{"compound": "Hf1 Nb2 S9", "space_group": "#11", "method": "r²SCAN", "second-largest principal plasma energy ħω_p as a fraction of the largest": 0.33, "planar-surface αs [%]": 57, "visible light transmittance of a film 10 nm thick [%]": 57, "Q_LSP (−ε′/ε″) at 633 nm": 0.00, "power reflection coefficient at 633 nm [%]": 41, "reflectance contrast between polarisations at 633 nm [points]": 35}
{"compound": "As4 Ta5", "space_group": "#87", "method": "r2SCAN+rVV10", "second-largest principal plasma energy ħω_p as a fraction of the largest": 0.68, "planar-surface αs [%]": 47, "visible light transmittance of a film 10 nm thick [%]": 26, "Q_LSP (−ε′/ε″) at 633 nm": 0.00, "power reflection coefficient at 633 nm [%]": 51, "reflectance contrast between polarisations at 633 nm [points]": 10}
{"compound": "C1 V1", "space_group": "#194", "method": "r2SCAN+rVV10", "second-largest principal plasma energy ħω_p as a fraction of the largest": 1, "planar-surface αs [%]": 42, "visible light transmittance of a film 10 nm thick [%]": 21, "Q_LSP (−ε′/ε″) at 633 nm": 0.00, "power reflection coefficient at 633 nm [%]": 55, "reflectance contrast between polarisations at 633 nm [points]": 12}
{"compound": "1T-TaS2", "space_group": "P-3m1", "method": "r²SCAN", "second-largest principal plasma energy ħω_p as a fraction of the largest": 1, "planar-surface αs [%]": 55, "visible light transmittance of a film 10 nm thick [%]": 59, "Q_LSP (−ε′/ε″) at 633 nm": 0.18, "power reflection coefficient at 633 nm [%]": 46, "reflectance contrast between polarisations at 633 nm [points]": 34}
{"compound": "Al9 Ga6 Ho2 Mg3", "space_group": "#166", "method": "r²SCAN", "second-largest principal plasma energy ħω_p as a fraction of the largest": 1, "planar-surface αs [%]": 21, "visible light transmittance of a film 10 nm thick [%]": 10, "Q_LSP (−ε′/ε″) at 532 nm": 1.00, "power reflection coefficient at 532 nm [%]": 78, "reflectance contrast between polarisations at 532 nm [points]": 2}
{"compound": "lithiated spinel LiTiO2", "method": "r²SCAN", "second-largest principal plasma energy ħω_p as a fraction of the largest": 1, "planar-surface αs [%]": 60, "visible light transmittance of a film 10 nm thick [%]": 95, "Q_LSP (−ε′/ε″) at 633 nm": 1.12, "power reflection coefficient at 633 nm [%]": 49, "average interband ε2 from 800 to 2500 nm": 16.2}
{"compound": "Sr1 Te4 Y3", "space_group": "#160", "method": "r²SCAN", "second-largest principal plasma energy ħω_p as a fraction of the largest": 1, "planar-surface αs [%]": 57, "visible light transmittance of a film 200 nm thick [%]": 4, "Q_LSP (−ε′/ε″) at 555 nm": 0.00, "power reflection coefficient at 555 nm [%]": 11, "reflectance contrast between polarisations at 555 nm [points]": 9}
{"compound": "Bi2Te3-type In2Te3", "space_group": "R-3m", "method": "r²SCAN", "second-largest principal plasma energy ħω_p as a fraction of the largest": 0.74, "planar-surface αs [%]": 50, "Q_LSP (−ε′/ε″) at 1064 nm": 0.00, "power reflection coefficient at 1064 nm [%]": 51, "reflectance contrast between polarisations at 1064 nm [points]": 7}
{"compound": "CaCu4As2", "space_group": "R-3m", "method": "r²SCAN", "second-largest principal plasma energy ħω_p as a fraction of the largest": 1, "planar-surface αs [%]": 55, "visible light transmittance of a film 10 nm thick [%]": 23, "Q_LSP (−ε′/ε″) at 800 nm": 0.00, "power reflection coefficient at 800 nm [%]": 47, "reflectance contrast between polarisations at 800 nm [points]": 2}
{"compound": "Al5 N5 Sc1", "space_group": "#156", "method": "r²SCAN", "second-largest principal plasma energy ħω_p as a fraction of the largest": 1, "planar-surface αs [%]": 77, "visible light transmittance of a film 200 nm thick [%]": 7, "Q_LSP (−ε′/ε″) at 555 nm": 0.00, "power reflection coefficient at 555 nm [%]": 17, "reflectance contrast between polarisations at 555 nm [points]": 9}
{"compound": "Si5 Y3", "space_group": "#189", "method": "r²SCAN", "second-largest principal plasma energy ħω_p as a fraction of the largest": 0.87, "planar-surface αs [%]": 44, "visible light transmittance of a film 10 nm thick [%]": 19, "Q_LSP (−ε′/ε″) at 633 nm": 0.00, "power reflection coefficient at 633 nm [%]": 57, "reflectance contrast between polarisations at 633 nm [points]": 0}
{"compound": "Bi2 Te1", "space_group": "#164", "method": "r²SCAN", "remark": "only rough, in a semimetal", "second-largest principal plasma energy ħω_p as a fraction of the largest": 1}